Calculated properties

Crystal & System & Method & Remark & q_IAO(N) in the ground state [e] \\
\hline
atomistic model 2 of a layer of SiO2 on top of Si3N4 & N atom (bonded to 3 Si at 1.73 to 1.78 Å; 6.6 Å into the amorphous Si3N4 from the interface) in a stack & HSE06 & one small model of the interface & -1.14 \\
Si3N4/GaN stack with interfaces on the polar GaN faces & N atom (bonded to 2 Si at 1.64 to 1.66 Å with an angle of 117°; 2.7 Å from the defect's centre; 3.5 Å into the amorphous Si3N4 from the interface at the Ga face (0001) of GaN) at an N vacancy (charge +1; 5.1 Å into the amorphous Si3N4 from the interface at the Ga face (0001) of GaN) in a stack & HSE06 & one small model of the interface; includes a wider rearrangement of the stack; atoms move off their sites & -1.18 \\